| crystal | symmetry | system | method | remark | electron effective mass [mₑ] | observed |
|---|---|---|---|---|---|---|
| BiInO₃ | Pna2₁, No. 33 | -0.8% uniaxial strain along [010] | GGA-PBEsol | - | 0.91 | - |
| CO2 | P42/mnm | at 8 GPa | r2SCAN+D3(BJ) | - | 0.94 | - |
| Cd₃Zn₃S₄Se₂ | C2/m, No. 12 | - | MGGAC | - | 0.51 | - |
| C₁₀H₈Br₂Cl₂As₂Pt | P1̄, No. 2 | - | HSE06+D3(BJ) | doubtful: the k-points may have missed a band edge, or a crossing of bands | 1.08 | - |
| Ga₂Al₃P₅ | R3m, No. 160 | +3.6% uniaxial strain along [11-20] | GGA-PBEsol | - | 0.36 | - |
| SnGeS₂Se₂ | Cm, No. 8 | -1% biaxial strain in the (100) plane | AK13 | doubtful | 0.56 | - |
| In₂AlN₃ | P3m1, No. 156 | +1.5% uniaxial strain along [0001], other dimensions held | GGA-PBEsol | doubtful: the gap is so narrow that the bands may be inverted | 0.06 | - |
| AgAlO₂ | P6₃/mmc, No. 194 | +1.2% shear strain between [11-20] and [1-100] | GGA-PBEsol | - | 0.49 | - |
| Sc₃Y₂Ga₂N₇ | R3m, No. 160 | - | r²SCAN | - | 0.40 | - |
| TiSi₃O₈ | P2/m, No. 10 | - | optB86b-vdW | doubtful | 1.14 | - |
| Si₃CO₈ | C2, No. 5 | - | HSE | - | 0.58 | - |
| θ-Al₂O₃ | - | +1.2% uniaxial strain along [100] | mBJ | - | 0.43 | - |
| NiAs-type BaO | - | -1% biaxial strain in the (10-10) plane | HSE | doubtful | 0.55 | unstrained BaO (phase not stated): electron mass = 0.59 m_e (600 K, Hall mobility) |
| MoSe₂ | P6̄m2, No. 187 | at 1 GPa | GFN1-xTB (tight binding) | doubtful: it relaxed to a cell whose proportions differ from the given one's by over 8% | 1.13 | MoSe2 (P63/mmc): electron mass = 0.8 m_e (monolayer) |
| C₈H₈Br₄ | P2₁/c, No. 14 | at 1.5 GPa | r2SCAN+SOC | doubtful | 2.17 | - |
| Li₂Si₃O₇ | Pbcm, No. 57 | -1.6% uniaxial strain along [100] | GGA-PBEsol | - | 0.54 | - |
| ZrMo₂O₈ | P3̄m1, No. 164 | +1% uniaxial strain along [1-100] | AK13 | - | 0.97 | - |
| MgAg₂ZrSe₄ | I4̄, No. 82 | on the lattice of MgAg2TiSe4 | GGA-PBEsol | - | 0.69 | - |
| tetragonal LaVO₄ | - | -1% uniaxial strain along [100] | TPSS | - | 1.23 | - |
| SiGeC₂ | P3m1, No. 156 | at 4 GPa | MS0 | - | 0.39 | - |
| C₁₈H₈N₄O₂ | C2/m, No. 12 | -1% uniaxial strain along [100] | r2SCAN+D3(BJ) | doubtful | 1.46 | - |
| Ge2H4O2SSe | Pc | at 2 GPa | HSE06+D3 | - | 0.76 | - |
| LiTiRhSn | F-43m | - | HSE | doubtful | 7.04 | - |
| Y₂GaAlN₄ | C2/m, No. 12 | -1% uniaxial strain along [010] | TASK | doubtful | 0.38 | - |